oxygen interstitial (O_i) in low-density amorphous InGaZnO$_{4}$, density 4.75 g/cc, at a site where it rests at charge 0 as a peroxide ion, with O bonded to Zn at 1.95 Å, In at 2.15 Å, and O bonded to Zn at 2.12 Å, In at 2.29 Å, In at 2.31 Å
functional: DD-PBE0
remark: a learned potential made the glass; not checked against measurements, and a related check on crystals missed; one site in one model
(0/−2) level's depth below the conduction band minimum: 1.66 eV
(0/−2) level relative to the valence band maximum: 2.57 eV

antipolar o-ZrO$_{2}$ (Pbca) with 6.25% B cation substitution compensated by 1.56% vacancies on the O sublattice, stress-free, one quasi-random Zr30B2O63 cell
functional: r2SCAN
remark: not checked against measurements
pseudocubic lattice parameter, shortest axis: 5.078 Å
median of the three pseudocubic lattice parameters: 5.082 Å
longest edge of the pseudocubic cell: 5.252 Å

tricarbonyl(2,3-dimethylbutadiene)ruthenium adsorbed on diamond(100)-(2×1), with one H on each dimer atom, coverage 0.99 per nm², intact
functional: r2SCAN+rVV10
deformation energy of the substrate: 0.00 eV
ΔE$_{def}$ of the adsorbate: 0.01 eV
E$_{int}$ between the deformed adsorbate and surface: -0.53 eV
non-local dispersion part of the adsorption energy: -0.47 eV

cubic Mo (Im-3m, no. 229), substrate-free layer, 3.94 nm thick, parallel to the (100) plane, 25 atomic layers, 300 K, current along [011]
functional: PBEsol + non-self-consistent spin-orbit coupling on rescaled r2SCAN geometries
remark: not checked against measurements
width-normalised ballistic conductance for a chemical potential shift of -0.2 eV: 40.7 G₀/nm
width-normalised ballistic conductance for a chemical potential shift of -0.1 eV: 42.5 G₀/nm
width-normalised ballistic conductance for a chemical potential shift of +0.1 eV: 42.4 G₀/nm
width-normalised ballistic conductance for a chemical potential shift of +0.2 eV: 45.8 G₀/nm

amorphous mixed oxide of indium, gallium and zinc in the atomic proportions 4:2:3, O atom (bonded to 1 In and 2 Zn; to 2 In and 2 Zn without the defect; 2.02 Å from the defect) at interstitial H (charge -1; as a hydroxyl; nearest metals Zn at 2.4 Å, Ga at 2.5 Å, Zn at 3.0 Å, In at 3.2 Å and Ga at 3.3 Å)
functional: HSE06 on r2SCAN geometries
remark: such values missed their lab check; a learned potential made the glass; it may ionize in a larger cell; metals trap two of the electrons, and in HSE06 such forms are almost never as stable as charge +1; includes a lasting rearrangement of the glass; the sign means little, as η is near 1
oxygen-17 quadrupolar coupling C_Q: 3.13 MHz

β-Si$_{3}$N$_{4}$(0001) slab carrying 6.0 OH and 6.0 NH surface groups per nm², reaction O-H* + Ru(PhEt)(Et-chd) → O-Ru(PhEt)(Et-chd·H)* (Ru(PhEt)(Et-chd) = (1-ethyl-1,4-cyclohexadiene)(ethylbenzene)ruthenium), 1.50 nm² cell
functional: HSE06-D3(BJ)//r2SCAN+rVV10
remark: r2SCAN+rVV10 missed its lab check on barriers; a lower path may exist; the slab has a lower form
activation barrier from the adsorbed state: 1.11 eV
apparent barrier (transition state vs. separated reactants): 0.15 eV

loss of one H atom from adsorbed BHCl$_{2}$ to the W(110) surface, leaving BCl$_{2}$* and H*
functional: r2SCAN+rVV10//rev-vdW-DF2
remark: the same calculation in rev-vdW-DF2 missed its lab check
barrier height from the adsorbed reactant to the transition state: 0.47 eV
TS energy vs. gas-phase reactant: -2.32 eV

alpha-quartz SiO$_{2}$, complex formed by a Mg substitutional on Si and a H interstitial defect, net spin 0 μB at charge +1 and 1 μB at charge 0, in a metastable form at charge 0
functional: HSE06
remark: it has rearranged away from the named sites
generalised configuration coordinate offset ΔQ between the +1 and 0 charge states: 8.93 amu^½ Å
ΔR$_{max}$ between charge states +1 and 0: 0.97 Å

tBuSH adsorbed on bare Cu(111), coverage 1.14 per nm², intact
functional: vdW-DF2
remark: the same calculation in r2SCAN+rVV10 missed its lab check
energy of adsorption, negative when adsorption is favorable: -0.53 eV

planar-constrained hexagonal h-AlN with 4.17% of the cations replaced by Zn and 4.17% by Zr, stress-free, one quasi-random Al44Zn2Zr2N48 cell
functional: HSE06 on r2SCAN+rVV10 geometries
remark: this method missed its lab check
computed band gap (counting any defect levels): 3.95 eV

gas-phase reaction HfCpCl3 + Si(OSiH3)3 → HfCpCl2 + SiCl(OSiH3)3, second reactant: a molecular model of an E′ centre, which is a threefold Si with an unpaired electron; surface modeled: silica
functional: transition-state theory with Eckart tunneling on ωB97M-V//ωB97X-D3(BJ)
remark: not checked against measurements; overstated, as the saddle lies below the reactants; strong spin-orbit coupling is left out
log10 of the high-pressure-limit rate constant (cm³ molecule⁻¹ s⁻¹) at 100 °C: -18.1
log10 of the high-pressure-limit rate constant (cm³ molecule⁻¹ s⁻¹) at 200 °C: -18.0
log10 of the high-pressure-limit rate constant (cm³ molecule⁻¹ s⁻¹) at 300 °C: -17.9
log10 of the high-pressure-limit rate constant (cm³ molecule⁻¹ s⁻¹) at 400 °C: -17.7

amorphous mixed oxide of indium, gallium and zinc in the atomic proportions 3:1:1, O atom (neighbours In at 2.07 Å (which has 5 O), In at 2.07 Å (5 O), In at 2.08 Å (6 O)), defect-free, quenched sample 2, 1 eV broadening, energy scale calibrated to ZnO's measured peak
functional: r2SCAN with half a core hole
remark: not checked against measurements; a learned potential made the glass
O K-edge absorption cross section at the 1st of 2 peaks: 1.11 Mb
absolute height of the 2nd of 2 peaks in the oxygen K-edge absorption spectrum: 0.80 Mb

isolated Ni atom on substrate-free 1H-WS$_{2}$ single layer with a same-side S vacancy pair on nearest-neighbour sites of the upper face
functional: HSE06+rVV10 on r2SCAN+rVV10 geometries
remark: not checked against measurements
E$_{a}$ for penetration of the sheet from above, from the landing site: 4.18 eV
energy barrier for penetration through the sheet from below, measured from the landing site: 2.83 eV

wurtzite AlN (P6$_{3}$mc, no. 186), Al-on-N antisite, charge 0, spin 1, about C3v symmetry, nucleus: Al with 4 Al at 2.29 to 2.33 Å, part of the defect and with the most spin
functional: r2SCAN on HSE06 geometries
remark: the isotropic part lacks core polarization
isotropic ²⁷Al HFCC: 9.07 MHz
axial hyperfine coupling constant b of ²⁷Al with A∥ = a + 2b: -31.3 MHz

trisilylamine adsorbed on bare TiN(111), ending in Ti, coverage 1.08 per nm², intact
functional: r2SCAN+rVV10
remark: may include a change of the slab's magnetic state; the slab's magnetism is unchecked; the slab's magnetism is probably much exaggerated; at best metastable, as a reacted form is lower in r2SCAN+rVV10
shortest Si-Ti bond length between adsorbate and surface: 2.59 Å
shortest N-Ti bond length between adsorbate and surface: 2.10 Å
shortest H-Ti bond length between adsorbate and surface: 1.83 Å
largest-magnitude change in Si-H bond length on adsorption (signed): 0.193 Å
largest-magnitude change in Si-N bond length on adsorption (signed): 0.117 Å

gas-phase dissociation iPrCpH → C7H9 (SMILES C[CH]C1=CC=CC1) + CH3, parent molecule: 1-isopropylcyclopentadiene
functional: PBE0-D3(BJ)//ωB97X-D3(BJ)
remark: not checked against measurements
bond cleavage energy at 0 K: 2.69 eV